Simulation summary

Crystal & Symmetry & Method & Result \\
\hline
Y₂Pd₃Pt₃ & Pmmm & r2SCAN & principal EFG component Vzz at the Y site -1.41 ×10²¹ V/m²; EFG asymmetry parameter η at the Y site 0.89 \\
(Br₃)(AsF₆) & P1̄ & r2SCAN+rVV10 shifted to the HSE06 gap & 589 nm refractive index along an indicatrix axis inclined at 51° to a 1.51; index of refraction at 589 nm along a principal axis tilted 45° from b 1.75; n (λ = 589 nm, E at 32° to c) 2.09 \\
Ba5TiN4F2 & Amm2 & r2SCAN shifted to the HSE06 gap & index of refraction along a at a wavelength of 589 nm 2.71; real part of the refractive index for E ∥ b at 589 nm 2.65; index of refraction along c at a wavelength of 589 nm 2.48 \\
Cs₄NaPu₃O₁₂ & I4/m & r2SCAN+U & oxygen 2p occupation number per atom 4.6; O 2p-band center vs. VBM (occupied states) -2.32 eV \\
alpha-WCl₆ & - & r2SCAN with spin–orbit coupling & r2SCAN Eg w/ SOC 1.79 eV \\
Ca4ZrNb3N8 & R-3m & r2SCAN & σ_abs/V for a small spherical nanoparticle in water at λ = 400–700 nm 9.2 μm²/μm³; σ_abs/V for a small spherical nanoparticle in water at λ = 700–1350 nm 22 μm²/μm³ \\
HfIrCuIn & F4̄3m & r2SCAN & atomic volume 16.7 A^3/atom \\
Sc₃CrGa₃Ge₂ & P6̄2m & r2SCAN & abs(CQ) for Cr 7.53 MHz; max. NQR freq. (Cr) 3.77 MHz; principal EFG component Vzz at the Ga site -8.44 ×10²¹ V/m²; EFG asymmetry parameter η at the Ga site 0.35; abs(CQ) for Ga 34.9 MHz; max. NQR freq. (Ga) 17.8 MHz \\